Computed values

r2SCAN+U gives the (001) surface of BaFe2(PO4)2 (P1) (ending in Fe over O and, on the other side, ending in Fe over 3 O) a surface energy γ̄ (mean of top and bottom surfaces) of 0.82 J m-2 and a mean direction-averaged surface stress (tensile positive) of -1.3 N/m.

r2SCAN+U gives the (10-11) surface of rhombohedral La2NiMnO6 (R-3) (ending in half a plane of Ni over O, from the bulk band edges) a conduction band minimum below the vacuum level of 2.5 eV.

r2SCAN gives a neutral Te vacancy in Cu2TiTe3 (C2/m) (site 4i at 0.42 0 0.64, Te-rich) a formation energy of the unrelaxed defect of 3.20 eV.

r2SCAN+rVV10 gives a (130)-oriented surface of hafnium triselenide (Cmcm) (top layer Se, then Se and HfSe, from the bulk band edges) an ionization potential (IP) of 5.3 eV.

r2SCAN+rVV10 with HSE06 band edges gives Cu on In's site in CuInGeSe4 (I-4) (remark: further charges may be stable) a zero-phonon line (ZPL) for hole capture at q = -2 of 1.13 eV, an E_rel (h⁺ capture at q = -2) of 0.09 eV, a peak emission energy Eem for hole capture at charge -2 (if radiative) of 1.04 eV and an emission FWHM at 300 K for hole capture in charge state -2 of 0.16 eV.

HSE06 gives a (1110)-oriented surface of ordered ZnSe0.2S0.8 (I-4m2) (top layer Zn5SeS4, then Zn5SeS4, from the bulk band edges) a conduction band minimum below the vacuum level of 3.5 eV.

r2SCAN gives the (001) surface of NiPtSb4 (P2/m) (ending in Sb over Pt) a work function Φ of 4.7 eV.

r2SCAN with HSE06 band edges predicts that a zinc-site vacancy in IGZO (R3m) (remark: further charges may be stable) has a charge-state transition level (+2/+3) referenced to the VBM of 0.72 eV, a charge-state transition level (+2/+3) under the CBM of 2.29 eV, a charge-state transition level (-2/-1) referenced to the VBM of 1.78 eV and a charge-state transition level (-2/-1) under the CBM of 1.23 eV.

r2SCAN predicts that a (101)-oriented surface of CdSbS2Br (C2/m) (top layer S, then S and Br, from the bulk band edges) has a conduction band minimum below the vacuum level of 4.5 eV.

r2SCAN with HSE06 band edges predicts that Sr on Ag's site in Ca2AgBiS4 (Fmm2) has a charge-state transition level (0/+1) referenced to the VBM of 1.31 eV and a charge-state transition level (0/+1) under the CBM of 0.00 eV.

r2SCAN+U predicts that a random alloy of Ni0.5Mn0.5O (Fm-3m) has an average volume per atom of 10 Å3/atom.

HSE06 predicts that a (100)-oriented surface of C5H5CoN5O3 (P-1) (top layer a half-occupied layer of H, then a half-occupied layer of N, C, H, C, a half-occupied layer of C, H, C, N, O, C, a half-occupied layer of N, a half-occupied layer of H and N, from the bulk band edges) has a conduction band minimum below the vacuum level of 3.5 eV.

r2SCAN+rVV10 with HSE06 band edges gives interstitial Co in zinc-blende InAs (F-43m) (remark: further charges may be stable) an unpaired electron count at charge +2 of 3 and an unpaired electron count at charge +1 of 2.

r2SCAN with HSE06 band edges gives a native strontium interstitial in strontium zirconium trioxide (Pnma) (remark: further charges may be stable) an unpaired electron count at charge +2 of 0.00 and an unpaired electron count at charge +1 of 1.

r2SCAN+rVV10 with HSE06 band edges gives a tin-site vacancy in Ag2SnSe2S (Cmc2_1) an unpaired electron count at charge -1 of 1.

HSE06 predicts that an oxygen-site vacancy paired with a nitrogen substitutional on oxygen in cubic scandium sesquioxide (Ia-3) has a charge-state transition level (-1/0) referenced to the VBM of 4.56 eV and a charge-state transition level (-1/0) under the CBM of 1.14 eV.